formula  space group  theory  result
GdCrOS2  C2/m  r2SCAN shifted to the HSE06 gap  calculated onset above band gap 0.96 eV; onset of direct absorption at 10 per μm 2.54 eV; direct absorption at 589 nm 0.077 per μm; efficiency of an ideal solar cell 0.5 μm thick by direct absorption 8.9 %
triclinic iron molybdenum sulfide (FeMo<sub>3</sub>S<sub>4</sub>)  P-1  r2SCAN shifted to the HSE06 gap  calculated onset above band gap 0.06 eV; onset of direct absorption at 10 per μm 1.35 eV; direct absorption at 589 nm 28 per μm; efficiency of an ideal solar cell 0.5 μm thick by direct absorption 31.2 %
orthorhombic Au<sub>4</sub>AtCl<sub>3</sub>  Cmm2  r2SCAN shifted to the HSE06 gap + spin-orbit coupling  calculated onset above band gap 0.63 eV; onset of direct absorption at 10 per μm 2.97 eV; direct absorption at 589 nm 0.63 per μm; efficiency of an ideal solar cell 0.5 μm thick by direct absorption 16.4 %
C₁₃H₉AgN₄O₃  Cc, no. 9  r2SCAN+rVV10 shifted to the HSE06 gap  calculated onset above band gap 0.07 eV; onset of direct absorption at 10 per μm 3.56 eV; direct absorption at 589 nm 0.00 per μm; efficiency of an ideal solar cell 0.5 μm thick by direct absorption 7.7 %
orthorhombic Tl<sub>2</sub>P<sub>2</sub>S<sub>6</sub>  Immm  r2SCAN shifted to the HSE06 gap  calculated onset above band gap 0.25 eV; onset of direct absorption at 10 per μm 3.56 eV; direct absorption at 589 nm 0.00 per μm; efficiency of an ideal solar cell 0.5 μm thick by direct absorption 5.7 %
rhombohedral Y<sub>3</sub>O<sub>3</sub>Te  R-3  r2SCAN shifted to the HSE06 gap  calculated onset above band gap 0.67 eV; onset of direct absorption at 10 per μm 1.19 eV; direct absorption at 589 nm 23 per μm; efficiency of an ideal solar cell 0.5 μm thick by direct absorption 7.4 %
YCuS2  P21/c  r2SCAN shifted to the HSE06 gap  calculated onset above band gap 0.05 eV; onset of direct absorption at 10 per μm 2.89 eV; direct absorption at 589 nm 0.00 per μm; efficiency of an ideal solar cell 0.5 μm thick by direct absorption 15.8 %
trigonal indium chromium vanadium chloride (InCrVCl<sub>6</sub>)  P312  r2SCAN+U+rVV10 shifted to the HSE06 gap  calculated onset above band gap 0.23 eV; onset of direct absorption at 10 per μm 1.79 eV; direct absorption at 589 nm 11 per μm; efficiency of an ideal solar cell 0.5 μm thick by direct absorption 20.4 %
orthorhombic barium yttrium aluminum telluride (Ba<sub>2</sub>YAlTe<sub>5</sub>)  Cmc2<sub>1</sub>  r2SCAN+rVV10 shifted to the HSE06 gap  calculated onset above band gap 0.26 eV; onset of direct absorption at 10 per μm 3.16 eV; direct absorption at 589 nm 1.5 per μm; efficiency of an ideal solar cell 0.5 μm thick by direct absorption 19.6 %
trigonal lead aluminum osmium oxide (PbAlOsO<sub>6</sub>)  P312  r2SCAN shifted to the HSE06 gap  calculated onset above band gap 0.27 eV; onset of direct absorption at 10 per μm 1.11 eV; direct absorption at 589 nm 42 per μm; efficiency of an ideal solar cell 0.5 μm thick by direct absorption 16.2 %
Cs2S3  Cmc21  r2SCAN+rVV10 shifted to the HSE06 gap  calculated onset above band gap 0.20 eV; onset of direct absorption at 10 per μm 3.88 eV; direct absorption at 589 nm 0.00 per μm; efficiency of an ideal solar cell 0.5 μm thick by direct absorption 9.8 %
rhombohedral ordered CaAs<sub>0.5</sub>P<sub>0.5</sub>  R3m  r2SCAN+rVV10 shifted to the HSE06 gap  calculated onset above band gap 0.64 eV; onset of direct absorption at 10 per μm 2.13 eV; efficiency of an ideal solar cell 0.5 μm thick by direct absorption 11.1 %
trigonal calcium bismuth indium chloride (CaBiInCl<sub>6</sub>)  P-31c  r2SCAN shifted to the HSE06 gap + spin-orbit coupling  calculated onset above band gap 0.02 eV; onset of direct absorption at 10 per μm 2.83 eV; direct absorption at 589 nm 0.00 per μm; efficiency of an ideal solar cell 0.5 μm thick by direct absorption 9.5 %
rhombohedral ZnTiSb(PO<sub>4</sub>)<sub>3</sub>  R3c  r2SCAN shifted to the HSE06 gap  calculated onset above band gap 0.04 eV; onset of direct absorption at 10 per μm 2.48 eV; direct absorption at 589 nm 0.00 per μm; efficiency of an ideal solar cell 0.5 μm thick by direct absorption 11.7 %
YBiWO6  P-31c  r2SCAN shifted to the HSE06 gap + spin-orbit coupling  calculated onset above band gap 0.70 eV; onset of direct absorption at 10 per μm 3.46 eV; direct absorption at 589 nm 0.00 per μm; efficiency of an ideal solar cell 0.5 μm thick by direct absorption 3.4 %
rhombohedral gold gallium sulfide (AuGaS<sub>2</sub>)  R-3m  r2SCAN shifted to the HSE06 gap  calculated onset above band gap 0.94 eV; onset of direct absorption at 10 per μm 2.99 eV; direct absorption at 589 nm 0.00 per μm; efficiency of an ideal solar cell 0.5 μm thick by direct absorption 7.4 %